Computed values

Mg₄S₂SeTe (space group P3m1, no. 156) / PET-MAD-S 1.6 (machine-learned potential) (remark: without LO-TO splitting) / highest phonon wavenumber at q = 0 (without LO–TO splitting): 393 cm^-1
MgPt₆Ga (space group P4/mmm, no. 123) / MACE-MPA-0 (machine-learned potential) (remark: without LO-TO splitting) / highest phonon wavenumber at q = 0 (without LO–TO splitting): 264 cm^-1